DFT results

Calculations on self-trapped holes (a peroxide at charge +2) in amorphous InGaZnO4 (cooled at 270 K/ps) (on atoms within a few Å of an O site at the top of the valence band, originally bonded to Zn at 1.94 Å, Zn at 1.99 Å, Zn at 2.00 Å, In at 2.22 Å, Fermi level at the conduction band minimum, against the perfect film) with HSE06 (remark: a learned potential made the glass; not checked against measurements, and a related check on crystals missed; one site in one model) yield a formation energy (charge +2) of 2.57 eV.
Calculations on a C atom (bonded to 3 H and Si; one of 3 alike) of intact adsorbed SiMe3(OH) on bare Rh(111) (coverage 1.01 per nm²) with r2SCAN on r2SCAN+rVV10 geometries yield a Bader charge of C (ground state) of -0.81 e, a Bader charge of C (with the core hole, counting its charge) of -1.45 e, an adsorbate's gain of Bader electrons with the core hole (which overstates the charge transfer) of 0.31 and a range of the initial-state C 1s shifts over the like atoms (highest less lowest) of 0.16 eV.
With PW6B95-D3(BJ)//ωB97X-D3(BJ), we obtain for gaseous Co(CH3NC(CH3)NCH2)(Me-amd) (Me-amd: N,N'-dimethylacetamidinate) (remark: spin-contaminated) an energy of the quintet relative to the triplet of 10.6 kJ/mol and an energy of the singlet relative to the triplet of 36.3 kJ/mol.
Calculations on an O atom (bonded to 1 In and 2 Zn; 3.48 Å from the defect) at an O vacancy holding one H (charge +1; as H on metal; the missing O was bonded to 3 In; nearest metals In at 2.1 Å, In at 2.2 Å, In at 2.6 Å, Ga at 2.7 Å and Ga at 3.2 Å) in a-InGaZnO (In:Ga:Zn = 2:1:3) with HSE06 on r2SCAN geometries (remark: such values missed their lab check; a learned potential made the glass) yield a quadrupole coupling C_Q of ¹⁷O of 4.07 MHz.